Simulation summary

- Al5GaN5P (R3, #146): DFT-PBEsol transverse acoustic velocity vT in polycrystalline form 5.076 km/s, elastic Debye temperature θD 735.4 K